* MoHCp adsorbed on Si-terminated hexagonal MoSi2(10-11): rev-vdW-DF2 net QTAIM charge on the adsorbate 0.21 e, adsorbate-induced work function change, one adsorbate per 1.07 nm² -0.75 eV, ω_max of the adsorbate (harmonic) 3163 cm-1
* single gas-phase pair of neutral Se and Te atoms, Φ = V/VC, with VC the bare-nucleus Coulomb repulsion, lowest electronic state found: scalar-relativistic r2SCAN (remark: not checked against measurements) screening function φ(2.2 Å) -0.000276
* gaseous HfF4(NMe3), name: tetrafluoro(trimethylamine)hafnium: binary-encounter-Bethe (BEB) theory on Hartree-Fock orbitals with an ωB97M-V threshold (remark: not checked against measurements; Hartree-Fock's electronic state may differ from DFT's) electron-impact total ionization cross section (TICS) at 100 eV 16.1 Å², electron-impact total ionization cross section (TICS) at 200 eV 14.1 Å², electron-impact total ionization cross section (TICS) at 500 eV 8.92 Å², electron-impact total ionization cross section (TICS) at 1000 eV 5.59 Å²
* amorphous form of In2O3, In atom (bonded to 4 O; to 5 O without the defect; 3.70 Å from the defect) at an O vacancy (charge 0; the missing O was bonded to 4 In; nearest metals In at 1.8 Å, In at 2.0 Å, In at 2.6 Å, In at 3.0 Å and In at 3.7 Å): r²SCAN (remark: such values missed their lab check, which had only other elements; a learned potential made the glass; it may ionize in a larger cell) QCC C_Q for In-115 209 MHz, EFG asymmetry parameter η 0.74
* interstitial H near the interface of Al2O3 on As-terminated In0.5Ga0.5As(001), 0.3 Å into the amorphous Al2O3 from interface 2, the lower As-terminated (001) face of In0.5Ga0.5As against Al2O3, bonded to 1 O at charge +1, bonded to 2 Al at charge -1: HSE (remark: one site in one model; a metastable level; includes a wider rearrangement of the stack; the H stays a proton, with its electrons on the stack's own atoms; its depth differs with its charge; this method missed its lab check; includes rebonding) configuration coordinate displacement ΔQ for the 0/-1 transition 14.6 amu^½ Å
* InGaZnO4 (R3m) with Sb on 11.1% of the Zn sites (1.4×10²¹ cm⁻³), crystal with Ga and Zn in separate layers, periodic array of neutral dopants, at the undoped r2SCAN lattice, no spin-orbit coupling: HSE06 on r2SCAN geometries (remark: not checked against measurements) mean energy of the Sb p level in the conduction band (above the valence band edge) 6.23 eV, bottom of the Sb p level in the conduction band (above the valence band edge) 6.17 eV, top of the Sb p level in the conduction band (above the valence band edge) 6.28 eV, filling of the Sb p level in the conduction band 0.0 %, share on Sb of the Sb p level in the conduction band 30 %
* amorphous InGaZnO4 with 6.9 OH per nm², inhibitor layer of (dimethylamino)trimethylsilane (bound by SiMe3(NMe2) + H* → SiC3H9* + C2H7N), 1.16 nm² cell, 0.9 molecules per nm²: r2SCAN+rVV10 (remark: one patch of a glass that a learned potential made; the slab has a lower form) mean silicon-oxygen bond length to the surface 1.63 Å, mean Bader (QTAIM) charge of a molecule's largest adsorbed fragment 0.84 e, Δμ per cell vs. the uninhibited surface (positive for positive end outward) -0.06 e Å
* tetragonal (P42/nmc) Hf0.5Zr0.5O2 doped with 12.5 at.% Ti (cation basis), epitaxially strained to the (001) plane of the polar phase at 0% biaxial strain, in its own lowest-energy orientation, single Hf14Zr14Ti4O64 SQS: r2SCAN+rVV10 (remark: the tetragonal cell is distorted, and is tetragonal only on average) ρ 7.830 g/cm^3, effective polar phonon wavenumber 231 cm-1
* La,Y-codoped polar orthorhombic (Pca2_1) HfO2 with La on 6.25% and Y on 6.25% of the cation sites and compensating vacancies on 3.12% of the O sites, zero external stress, random alloy modelled by one Hf28La2Y2O62 SQS: HSE (remark: not checked against measurements) calculated bandgap energy (counting any defect levels) 5.41 eV
* F in place of one Ni atom 4.0 Å below the Ni/Si-terminated NiSi(111) surface, axes b < a < c, F relaxes off the site: BEEF-vdW on rescaled rev-vdW-DF2 geometries (remark: the same calculation in rev-vdW-DF2 missed its lab check on pure metals) substitution energy with F referenced to HF(g) − ½ H2(g) and Ni to ferromagnetic bulk Ni 3.25 eV
* amorphous In-Ga oxide (In:Ga = 3:1), In atom (neighbours O at 2.06, 2.06, 2.20, 2.22, 2.37 and 2.58 Å; nearest metal Ga at 3.05 Å; 4.5 Å from the defect) at an O vacancy (charge +1; the missing O was bonded to 3 In and 1 Ga; nearest metals Ga at 1.7 Å, In at 1.9 Å, In at 2.4 Å, In at 3.2 Å and Ga at 3.4 Å): HSE06 on r2SCAN geometries (remark: not checked against measurements; a learned potential made the glass; it may ionize in a larger cell; this method's Ga and In couplings were 30 to 70% too small in two measured radicals; the isotropic part lacks core polarization; this form is never the stable one in HSE06) ¹¹⁵In isotropic hyperfine coupling constant 162 MHz, smallest-magnitude principal value of the ¹¹⁵In hyperfine tensor 157 MHz, intermediate-magnitude principal value of the ¹¹⁵In hyperfine tensor 158 MHz, A_max(¹¹⁵In) (hyperfine principal value of largest magnitude) 172 MHz
* Ru(0001), with a quarter layer of O in hcp hollows (2×2), Co atom (bonded to 10 C) of intact adsorbed CoCp2, coverage 0.99 per nm²: RPBE ΔSCF on r2SCAN+rVV10 geometries (remark: not checked against measurements; less sure for a transition metal in a compound) core-level Co 2p3/2 binding-energy shift (relative to Co bonded to 7 C in gaseous CoCp(CO)2, after adding the adsorbate-free surface's work function) -1.84 eV
* fcc Cu(111)/N (12 atoms/nm²)/fcc Cu(111) interface, stack order from bottom to top, close-packed directions parallel, twin-related electrodes: r2SCAN + Landauer transport (remark: this method missed its lab check on sharp joins of pure metals; an idealized interface; a lower structure may exist) areal resistance 3.41 fΩ m², R̄ 79.2 %, area-normalised Landauer conductance, G/A 0.2323 ×10¹⁵ S/m²
* O atom elimination from OsOF4 upon gas-phase electron capture to leave the OsF4⁻ anion: r2SCAN-D4//ωB97X-D3(BJ) (remark: not checked against measurements) thermochemical threshold at 0 K 1.38 eV
* baddeleyite (zirconium oxide), fluorine atom occupying an oxygen lattice site, O site with CN = 3, q = +1, defect conc. 1E20/cm3, excl. free-carrier scattering, direction-averaged: HSE06 (partly with r2SCAN force constants) + T-matrix and Boltzmann transport (remark: the same calculation in r2SCAN missed its lab check on dopants that give free carriers; the defect's scattering is probably a little low; the host's anharmonic force constants fit less well than usual) κ_lat at 300 K with the defect modeled as a pure force-constant perturbation 10.8 W/m·K
* initially clean Ir(111) after adsorption of 11.8 Br atoms per nm², reaction Br(g) → Br(surface), 0.76 nm² surface cell: rev-vdW-DF2//r2SCAN+rVV10 (remark: r2SCAN+rVV10 missed its lab check; a rebuilt layer, which a real surface needn't reach) mean energy of reaction for building up this coverage from zero -2.33 eV
* Rh2Sb (space group Pnma), r2SCAN-optimized geometry with lattice parameters b < a < c: r2SCAN with spin–orbit coupling Fermi velocity averaged over the Fermi surface 2.46 ×10⁵ m/s
* Pca2_1 HfO2:V with 12.5% V and 3.12% charge-compensating vacancies, both on the cation sublattice, zero external stress, random alloy modelled by one Hf27V4O64 SQS: r2SCAN+rVV10 mean BEC of V 5.24 e, mean BEC of Hf 5.30 e, mean BEC of O -2.56 e
* Al/Ni-terminated NiAl(110) with one Al atom 4.2 Å below the surface replaced by Pd: rev-vdW-DF2 (remark: this method missed its lab check on pure metals) formation energy of substitutional Pd on the Al site (referenced to the elemental solids) 0.79 eV
* gaseous CHFCl2, name: dichlorofluoromethane: r2SCAN-D4//ωB97X-D3(BJ) (remark: not checked against measurements; not a one-electron transition, so may not be a spectrum's first strong band) VDE of the anionic complex of weakly interacting fragments 3.67 eV
* PH3 adsorbed on Si(111), with one H on each top Si atom, coverage 0.87 per nm², intact: r2SCAN+rVV10 (remark: not checked against measurements) binding energy to the surface (negative if bound) -0.12 eV
* SiO* → O* + Si* on the Si-terminated C54-TiSi2(111) surface: harmonic transition-state theory on r2SCAN+rVV10//rev-vdW-DF2 (remark: the same calculation in rev-vdW-DF2 missed its lab check on barriers; the surface itself rearranges) log₁₀(k_−1/s⁻¹), reverse step, per site with θ = 1 for each reacting adsorbate, T = 300 °C 7.8
* substitutional H at the Si site 0.6 Å below the Co/Si-terminated CoSi(100) surface, H sits at the side of the vacancy, whose formation is included: rev-vdW-DF2 Δz of H from the topmost clean-surface atoms (positive outward) 0.06 Å, displacement Δr of H from its nominal lattice site 1.39 Å, nearest-neighbor H–Co distance 1.61 Å, QTAIM charge of H -0.23 e, maximal displacement magnitude among host atoms 0.08 Å
* anatase-phase TiO2 with 2 Ti replaced by Y and 2 O replaced by Cl in a cell of 8 formula units, most stable configuration found, cell and ions fully relaxed, P-1 symmetry, ideal anatase axes (a ≤ b): LDA (remark: the same calculation in PBEsol on the r2SCAN+rVV10 structure missed its lab check; functionals give different forms of the anatase cell) optical dielectric constant along the a axis 5.66, clamped-ion permittivity along the b axis 5.24, c-axis electronic dielectric constant 5.18
* vacuum-separated HfO2 (111) slab containing 2 cation planes and constructed from the nonpolar orthorhombic structure (space group Pbcn), pristine surface, indexed using lattice parameters 4.9, 5.7 and 5.2 Å: r2SCAN+rVV10 (remark: not checked against measurements) mean cation–O bond length for 2-coordinate O at the surface 1.97 Å, average Bader charge of surface O_2c -1.26 e, mean cation–O bond length for 3-coordinate O at the surface 2.12 Å, average Bader charge of surface O_3c -1.34 e
* gaseous tetrakis(tert-butoxo)hafnium (Hf(OtBu)4), Hf atom (bonded to 4 O), free molecule: RPBE ΔSCF on r2SCAN+rVV10 geometries (remark: its lab check passed, but lacked some of these elements; less sure for a transition metal in a compound) ΔEB(Hf 4f7/2) relative to Hf bound to 4 Cl in HfCl4(g) -3.13 eV
* zincblende zinc monoselenide, sulfur atom occupying a selenium lattice site: r²SCAN Bader charge on S for defect charge state q = 0 -0.96 e
* gaseous ZnEt(OMe), name: ethyl(methoxo)zinc: B2GP-PLYP-D3(BJ)//ωB97X-D3(BJ) (remark: not checked against measurements; the ion is at best metastable) EA (adiabatic) -0.16 eV, anion VDE 0.68 eV
* iPrOH adsorbed on amorphous SiO2 with 4.1 Si-CH3 per nm², molecularly adsorbed at 0.69 per nm²: RPBE-D3//r2SCAN+rVV10 (remark: not checked against measurements; one small patch, and a learned potential made the glass) binding energy to the surface (negative if bound) -0.54 eV
* Zr substituting for Hf at a (011)-oriented head-to-tail 90° domain wall in ferroelectric orthorhombic HfO2 (Pca21), twin law (a,c,b) exchanging the b and c axes, defect in the 0 charge state at (0, 0, 0) of the nonpolar parent structure, one every 74 Å² of wall, wall migration path keeping each O in its own cation tetrahedron: LDA on r2SCAN+rVV10 geometries (remark: not checked against measurements) energy barrier for the domain wall to step through the defect in the easier direction 0.077 eV, energy barrier for the domain wall to step through the defect in the harder direction 0.092 eV, maximum cumulative energy rise as the domain wall passes the defect, easier direction 0.098 eV, largest overall uphill energy for the domain wall to get past the defect, harder of the two directions 0.101 eV, total barrier to moving the same area of domain wall with no defect present 0.088 eV
* tBuNH2 adsorbed on amorphous Al2O3 with 7.2 OH per nm², molecularly adsorbed at 0.90 per nm²: r2SCAN+rVV10 (remark: one small patch, and a learned potential made the glass; the surface is metastable, as it has a lower form) net atoms-in-molecules (Bader) charge on the adsorbate 0.03 e, adsorption-induced vacuum level shift -0.83 eV
* reaction [Zr(H3SiO4)(OH)3(H2O)2] + H4SiO4 ⇌ [Zr(H3SiO4)2(OH)2(H2O)3] in aqueous solution, ligand, in any protonation state: silicate: ωB97M-V/SMD//B3LYP-D4 with 12 explicit outer waters (remark: not checked against measurements, and ωB97M-V/SMD's mean absolute error on binding constants is 1.8 log units) log K value for the reaction at 25 °C 1.5, standard reaction Gibbs energy at 25 °C -8.3 kJ/mol